Computed values

## monoclinic hafnia, La replacing Hf next to Ta replacing Hf, charge -1, spin 1/2, about C1 symmetry, nucleus: Hf with 7 O at 2.04 to 2.24 Å, 3.5 Å from the atom with the most spin
PBEsol on HSE06 geometries results
Voronoi spin population of the atom: 0.008 electrons

## W migration along the Σ9 (221)[1-10] symmetrical tilt grain boundary in fcc Rh
RPBE results
remark: the same calculation in r2SCAN missed its lab check
activation energy Q for diffusion parallel to [1-10], incl. any defect formation: 2.36 eV
activation energy Q for diffusion parallel to [11-4], incl. any defect formation: 2.45 eV
activation energy in the easiest direction minus the bulk value: -1.54 eV
Qgb,min − Q_bulk + E_seg: -1.69 eV

## hydroxylated h-La2O3(0001) (10.0 OH nm⁻²), band of the bend of OH bonded to three La (the 3rd highest in wavenumber of 3 such; 2 modes per cell) at the reacting site after the step O-HfCl3* + H2O → O-HfCl2(OH)* + HCl (earlier: HfCl4 binds at O-H and loses Cl as HCl), cell area 1.2 nm²
GGA-PBEsol results
remark: not checked against measurements; one of several forms of this termination; the product may have lower forms; less sure, as it couples to atoms that were held; rough, from few k-points
IR intensity per cell summed over both in-plane directions: 40 km/mol

## the aqueous cleavage of the Si-Si bond of Si(SiH3)F2-SiH3 (a cluster model of silicon) by HF2⁻, 4 further explicit waters, etchant at 1 mol/L, associative path
ωB97M-V/SMD//B3LYP-D4 results
remark: this method missed its lab check
in vacuo electronic energy contribution to the free energy of activation at 25 °C: 112.1 kJ/mol
implicit-solvent correction to the activation free energy at 25 °C: -68.9 kJ/mol
ZPE part of the Gibbs barrier (25 °C): 1.6 kJ/mol
ΔH_therm contribution to ΔG‡(25 °C): -3.4 kJ/mol
contribution of the entropy of activation to ΔG‡ at 25 °C (−TΔS‡): 8.9 kJ/mol